First-principles data

Calculations on AcSnN [No. 12] with r²SCAN+rVV10 yield a frequency of the lowest Γ-point optical mode of -399 1/cm and a maximum zone-center phonon frequency without the nonanalytic correction of 718 1/cm. With r²SCAN+D4, we obtain for Lu(OH)Cl2 [P21/m] a frequency of the lowest Γ-point optical mode of 76 1/cm and a top of the phonon spectrum at Γ with the LO–TO correction applied of 3718 1/cm. With r²SCAN+D4, we obtain for AlN2Cl3 [No. 186] a frequency of the lowest Γ-point optical mode of 23 1/cm and a top of the phonon spectrum at Γ with the LO–TO correction applied of 2425 1/cm.